Computed values

* NbO$_8$V$_3$ [Cm], NSP calculation: r2SCAN volume 11.6 Å³ per atom
* GeSb$_2$Se$_4$ [R3m]: HSE06 (remark: doubtful: the step to a band edge, which was taken from another method's bands, may not hold here) calculated band gap 0.16 eV
* CdSe [Fm$\bar{3}$m], relaxed from the rocksalt structure: PBE+D3(BJ) bulk modulus 69 GPa [experiment: bulk modulus = 74 GPa (6-coordinate, high-pressure phase)]
* CdI2-type Br$_2$Fe [P$\bar{3}$m1], lattice fixed to that of CoBr$_2$: rev-vdW-DF2 lowest optical phonon at the zone centre (negative if imaginary) 95.19 cm⁻¹